Simulation summary

At the BEEF-vdW on rev-vdW-DF2 geometries level, an ordered monolayer of the phosphonic acid C18H39O3P (R-PO(OH)2 → RPO3* + H2, R = octadecyl) on adsorbate-free Ag(111) surface (4.63 molecules per nm², 1 per cell) (remark: not checked against measurements) shows an average reaction energy per adsorbate (uncoated surface and gas as reference, negative = favourable) of -0.26 eV and a bare-substrate work function of 4.64 eV. According to BEEF-vdW on rev-vdW-DF2 geometries, an ordered monolayer of the phosphonic acid C12H27O3P (R-PO(OH)2 → RPO3* + H2, R = dodecyl) on adsorbate-free Ir(111) surface (4.49 molecules per nm², 2 per cell) (remark: not checked against measurements; a thicker slab probably binds a little more strongly) has an average reaction energy per adsorbate (uncoated surface and gas as reference, negative = favourable) of -1.05 eV. At the rev-vdW-DF2 level, an ordered monolayer of the thiol C12H23F3S (R-SH → RS* + H*, R = 12,12,12-trifluorododecyl, H* on a surface anion) on uncoated wurtzite-phase ZnO (10-10) (2.98 molecules per nm², 1 per cell) (remark: not checked against measurements) shows an average reaction energy per adsorbate (uncoated surface and gas as reference, negative = favourable) of -2.85 eV and a SAM formation energy per area vs the unfunctionalized surface and gas-phase precursor (favorable when negative) of -8.5 eV/nm². At the BEEF-vdW on rev-vdW-DF2 geometries level, an ordered monolayer of the thiol C6HF5S (R-SH → RS* + ½ H2, R = pentafluorophenyl) on bare Ta(110) (3.26 molecules per nm², 2 per cell) (remark: not checked against measurements; a ring has leant over, and binds through its carbons) shows an average reaction energy per adsorbate (uncoated surface and gas as reference, negative = favourable) of -2.62 eV.